Simulation summary

* InAgTeSe [#10]: DFT (r2SCAN) density ρ 6.879 g/cm^3, mean nearest-neighbour (NN) spacing 2.778 Å, length of lattice vector a 7.009 Å, cell length b 4.166 Å, unit-cell edge length c 7.117 Å, angle between the a and c axes of the conventional cell 94.19 °
* PtCu [#12]: DFT (r2SCAN) density ρ 15.73 g/cm^3, mean nearest-neighbour (NN) spacing 2.633 Å, length of lattice vector a 9.826 Å, cell length b 2.724 Å, unit-cell edge length c 4.550 Å, angle between the a and c axes of the conventional cell 116.3 °; vs observed: PtCu (hongshiite, R-3m): density = 15.63 g/cm³
* Au$_{4}$SnGeSb$_{2}$ [#74], ordering with Imma symmetry, 62% of pairs unlike: DFT (r2SCAN) density ρ 11.45 g/cm^3, mean nearest-neighbour (NN) spacing 2.763 Å, length of lattice vector a 8.137 Å, cell length b 11.23 Å, unit-cell edge length c 7.764 Å
* TiSCl [#12]: rev-vdW-DF2 density ρ 3.191 g/cm^3, mean nearest-neighbour (NN) spacing 2.418 Å, length of lattice vector a 11.95 Å, cell length b 3.370 Å, unit-cell edge length c 6.031 Å, angle between the a and c axes of the conventional cell 98.38 °
* MnRh$_{5}$Co$_{2}$ [#139]: DFT (PBEsol) density ρ 11.36 g/cm^3, mean nearest-neighbour (NN) spacing 2.572 Å, length of lattice vector a 3.722 Å, unit-cell edge length c 14.51 Å, avg. NN distance at the Co site (12 neighbors) 2.581 Å
* MgGa2O4 [Cmce]: hybrid DFT (HSE06) density ρ 4.954 g/cm^3, mean nearest-neighbour (NN) spacing 1.878 Å, length of lattice vector a 5.646 Å, cell length b 10.75 Å, unit-cell edge length c 5.034 Å, avg. NN distance at the Ga site (8 neighbors) 2.437 Å; vs observed: MgGa2O4 (spinel, Fd-3m): density = 5.298 g/cm³ (X-ray density)
* SnY4S7 [P-3m1]: r2SCAN+rVV10 density ρ 3.831 g/cm^3, mean nearest-neighbour (NN) spacing 2.715 Å, length of lattice vector a 4.018 Å, unit-cell edge length c 21.66 Å, avg. NN distance at the Y site (6 neighbors) 2.772 Å
* C$_{6}$H$_{6}$Se$_{6}$ [#14]: r2SCAN+D3(BJ) density ρ 3.350 g/cm^3, mean nearest-neighbour (NN) spacing 1.363 Å, length of lattice vector a 8.594 Å, cell length b 6.275 Å, unit-cell edge length c 10.50 Å, angle between the a and c axes of the conventional cell 104.9 °
* ScHfIrCo [#216], +2% isotropic strain within the (110) plane: DFT (PBEsol) density ρ 12.15 g/cm^3, mean nearest-neighbour (NN) spacing 2.723 Å, d$_{min}$(Co–first shell) 2.719 Å, first-shell Co bond distance (max.) 2.805 Å, strain perpendicular to the (110) plane -2.000 %
* ZnTiO$_{3}$ [#148], ordering with R$\bar{3}$ symmetry, 38% of pairs unlike: hybrid DFT (HSE06) density ρ 5.116 g/cm^3, mean nearest-neighbour (NN) spacing 1.884 Å, length of lattice vector a 5.080 Å, unit-cell edge length c 28.11 Å
* BaCa$_{2}$Zn$_{2}$MgCd [#160]: DFT (r2SCAN) density ρ 3.734 g/cm^3, mean nearest-neighbour (NN) spacing 3.027 Å, length of lattice vector a 4.817 Å, unit-cell edge length c 32.20 Å, avg. NN distance at the Mg site (3 neighbors) 2.783 Å
* Hf3Co2V2Si5 [Pmm2]: DFT (r2SCAN) density ρ 7.521 g/cm^3, mean nearest-neighbour (NN) spacing 2.382 Å, length of lattice vector a 4.052 Å, cell length b 8.036 Å, unit-cell edge length c 6.074 Å, avg. NN distance at the V site (8 neighbors) 2.658 Å
* Mg$_{4}$NiPdGe$_{2}$ [#187]: DFT (r2SCAN) density ρ 4.973 g/cm^3, mean nearest-neighbour (NN) spacing 2.632 Å, length of lattice vector a 4.287 Å, unit-cell edge length c 8.549 Å, avg. NN distance at the Ni site (11 neighbors) 2.733 Å
* Fe$_{2}$CoAlC [#123]: DFT (PBEsol) density ρ 6.881 g/cm^3, mean nearest-neighbour (NN) spacing 2.002 Å, length of lattice vector a 3.699 Å, unit-cell edge length c 3.696 Å, avg. NN distance at the Co site (2 neighbors) 1.848 Å
* BeCuGaS3 [Cc]: DFT (r2SCAN) density ρ 3.854 g/cm^3, mean nearest-neighbour (NN) spacing 2.158 Å, length of lattice vector a 6.317 Å, cell length b 10.93 Å, unit-cell edge length c 6.317 Å, angle between the a and c axes of the conventional cell 109.5 °
* KInAs [#12]: DFT (PBEsol) density ρ 4.152 g/cm^3, mean nearest-neighbour (NN) spacing 2.903 Å, length of lattice vector a 11.08 Å, cell length b 4.325 Å, unit-cell edge length c 7.776 Å, angle between the a and c axes of the conventional cell 100.8 °